Calculated properties

amorphous-phase InGaZnO4, In atom (neighbours O at 2.09, 2.14, 2.20, 2.28 and 2.31 Å; H at 1.83 Å; nearest metal Zn at 3.00 Å; 1.83 Å from the defect) at an O vacancy holding one H (charge -1; as H on metal; the missing O was bonded to 3 In and 1 Zn; nearest metals Zn at 1.7 Å, In at 2.0 Å, In at 2.3 Å, In at 2.3 Å and Zn at 3.0 Å)
functional: LAK on r2SCAN geometries
remark: such values missed their lab check, which had only other elements; a learned potential made the glass; it may ionize in a larger cell; metals trap two of the electrons, and in HSE06 such forms are almost never as stable as charge +1
quadrupole coupling constant C_Q of ¹¹⁵In: 281 MHz
quadrupolar asymmetry: 0.38